formula  system  functional  remark  thermochemical onset at 0 K [eV]
the gas-phase dissociative ionization e⁻ + W(NMe2) → W + NMe2⁺ (rearranged) + 2 e⁻  -  CCSD(T)//ωB97X-D3(BJ)  not checked against measurements; includes a large, rough spin-orbit shift; a ground state's spin is unsure  9.30
electron-induced charge-separating dissociation of the isolated MoO2Cl2(THF) complex into MoO2Cl2⁻ and THF⁺, with the electron scattered  thf: tetrahydrofuran  PBE0-D3(BJ)//ωB97X-D3(BJ)  not checked against measurements  6.98
gas-phase dissociative ionization e⁻ + Hf(GeH3)(NMe2)3 → Hf(NMe2)3 + GeH3⁺ + 2 e⁻  -  ωB97M-V//ωB97X-D3(BJ)  not checked against measurements  11.09
polar dissociation of an isolated Co(CF3)(CO)3 molecule to Co(CO)3⁺ and CF3⁻ by electron impact  -  r²SCAN-D4//ωB97X-D3(BJ)  not checked against measurements; a ground state's spin is unsure  8.29